First-principles data

Crystal & Symmetry & Functional & Density ρ [g cm⁻³] & Decomposition energy (negative if stable) [meV per atom] \\
\hline
Ni$_{6}$FeO$_{7}$ & C2/c & r²SCAN+U & 6.63 & 35 \\